- orthorhombic CaTi$_5$O$_{11}$ (space group Pnma, No. 62), (110) face, outermost layer O, subsurface a half-occupied layer of Ti, 3 O, Ti, O, CaO$_2$, Ti, a half-occupied layer of Ti, O, 2 O, Ti and O, from the bulk band edges: DFT (r2SCAN) electron affinity (EA) 4.1 eV
- tetragonal CdZnGe$_2$P$_4$ (space group I$\bar{4}$, No. 82), (110) face, outermost layer CdGeP$_2$, subsurface P, from the bulk band edges: hybrid DFT (HSE06) electron affinity (EA) 3.7 eV
- triclinic C$_{14}$H$_{20}$CuN$_4$O$_{12}$Zn (space group P$\bar{1}$, No. 2), (100) face, outermost layer O, subsurface H and HO, from the bulk band edges: hybrid DFT (HSE06) electron affinity (EA) 3.7 eV
- tetragonal Ga$_2$SiSe (space group I$\bar{4}$2d, No. 122), (110) face, outermost layer Ga, subsurface SiSe, from the bulk band edges: DFT (r2SCAN) electron affinity (EA) 3.8 eV
- rhombohedral NaSr$_3$SbO$_6$ (space group R$\bar{3}$c, No. 167), (11$\bar{2}$0) face, outermost layer 2 Sr, subsurface 2 O, from the bulk band edges: DFT (r2SCAN) electron affinity (EA) 0.3 eV
- tetragonal BaSr$_3$Ti$_4$O$_{12}$ (space group I4mm, No. 107), (100) face, outermost layer a half-occupied layer of Ti$_4$O$_8$, subsurface BaSr$_3$O$_4$, from the bulk band edges: DFT (r2SCAN) electron affinity (EA) 3.6 eV
- hexagonal Sr$_6$GaN$_5$ (space group P6$_3$/mcm, No. 193), (10$\bar{1}$1) face, outermost layer a half-occupied layer of GaN, subsurface Sr, from the bulk band edges: hybrid DFT (HSE06) electron affinity (EA) 1.8 eV
- Ba2MgMoO6 (space group Fm-3m), (100) surface, ending in MgMoO4 over O, from the bulk band edges: hybrid DFT (HSE06) electron affinity (EA) 3.9 eV
- trigonal Ag$_3$Co(CN)$_6$ (silver cobalticyanide) (space group P$\bar{3}$1m, No. 162), (0001) face, outermost layer a half-occupied layer of Ag, subsurface 3 N, from the bulk band edges: hybrid DFT (HSE06) electron affinity (EA) 2.6 eV
- antarcticite (CaCl$_2$·6H$_2$O), (10$\bar{1}$1) face, outermost layer H, subsurface O (out of HO$_2$), H and Cl, from the bulk band edges: hybrid DFT (HSE06) electron affinity (EA) 1.5 eV
- Bi2Pd(SeO3)4 (space group P21/c), (100) surface, ending in O over BiO, from the bulk band edges: hybrid DFT (HSE06) electron affinity (EA) 3.7 eV
- cubic perovskite calcium titanium trioxide, (210) face, outermost layer TiO$_2$, subsurface CaO, from the bulk band edges: DFT (r2SCAN) electron affinity (EA) 3.7 eV